First-principles data

HSE06 gives interstitial Cu in delafossite CuScO2 (R-3m) an E(+/0) - E<sub>VBM</sub> of 2.80 eV, an E<sub>CBM</sub> - E(+/0) of 0.80 eV, an E(0/-) - E<sub>VBM</sub> of 3.19 eV and an E<sub>CBM</sub> - E(0/-) of 0.41 eV. r2SCAN predicts that a complex of a C atom occupying a Si lattice site and a Si vacancy defect in low quartz (SiO<sub>2</sub>) (remark: C_Si–v_Si(0) may not be converged; the host may rearrange around C_Si–v_Si(-1); C_Si–v_Si can rearrange into a lower defect) has an E(0/-) - E<sub>VBM</sub> of 2.94 eV.